Calculated properties

| Formula | Space group | Case | Method | Result |
|---|---|---|---|---|
| C4H4GaI3N2 | P-1 | biaxial ε∥ = -3.6%, (010) plane | HISS+SOC | theoretical bandgap 3.47 eV |
| Li2ZnSiSe2Te2 | C2 | - | PET-OMAD-S+D3(BJ) (machine-learned potential) | formation energy -0.60 eV/atom |
| Rb4Al5In | Imm2 | - | r²SCAN | lattice constant a 6.411 Å; b 15.88 Å; cell length c 6.532 Å; density ρ 2.955 g/cc; nearest-neighbor distance averaged over all atoms 3.051 Å; shortest center-to-vertex distance in the In coordination polyhedron 2.723 Å |
| CoPd2 | Immm | biaxial ε∥ = +1.5%, (001) plane | MS-B86bl | electronic DOS in a window of about ±0.2 eV centered on the Fermi energy 0.567 states/eV per atom; avg. Fermi velocity vF 5.192 10⁵ m/s; spin polarization near EF -48.55 %; largest atomic spin magnetic moment 2.188 μB |
| MoZrV2Se8 | P2/m | at 1 GPa | r²SCAN+D3(BJ) | lattice constant a 6.032 Å; b 3.482 Å; cell length c 11.98 Å; density ρ 6.078 g/cc; nearest-neighbor distance averaged over all atoms 2.542 Å; ⟨dNN⟩ (Mo site, 6-fold coordination) 2.572 Å |
| FePdNi | Imm2 | - | PET-OMat-S (machine-learned potential) | atomic volume 12.2 Å^3/atom |
| PbSn2Se3 | P-3m1 | - | PBEsol | formation energy -0.48 eV/atom |
| ZrMnSb | P4/nmm | - | N12 | electronic DOS in a window of about ±0.2 eV centered on the Fermi energy 0.958 states/eV per atom |